Task: estimate the mBEEF result for the point defect Pd_Li⁰ (next to 4 Li and 4 Pd) in PdLi2Sb (space group F-43m) (32-atom cell).
Answer: D(E) averaged from about 0.4 eV below to about 0.4 eV above EF 0.320 states/eV per atom

Q: What does r²SCAN give for Sn2InNi8 (space group Immm)?
A: The D(E) averaged from about 0.4 eV below to about 0.4 eV above EF is 0.885 states/eV per atom.

Task: estimate the HSE06 result for a (001) slab of MgCa2O3 (space group Immm) (9.8 Å film).
Answer: ionization potential (IP) 4.10 eV

Q: What does HSE06 give for Al2Ga2B3As7 (space group I-4m2)?
A: The theoretical widest gap in the density of states around EF is 1.331 eV and the theoretical energy of the lowest unoccupied state relative to the highest occupied state is 1.331 eV.

Task: estimate the HSE06+D3(BJ) result for the point defect Cu_i⁰ in Pt2SnHfS8 (space group P1) (24-atom cell, from the pure elements) (remark: doubtful: it includes the strain energy of another functional's geometry).
Answer: ΔEf 0.39 eV

Task: estimate the PET-OMat-S (machine-learned potential) result for the point defect Sc_La in LaSb5O12 (space group R-3m) (1 in 4).
Answer: substitution energy 2.48 eV

Q: What does PET-OMat-S (machine-learned potential) give for the (110) surface of WMn2Si (space group Fm-3m) (6.1 Å film)?
A: The surface formation energy is 2.57 J/m².

Task: estimate the r²SCAN result for a (110) slab of HgBeS2 (space group I-42d) (5.8 Å film).
Answer: ionization potential (IP) 6.45 eV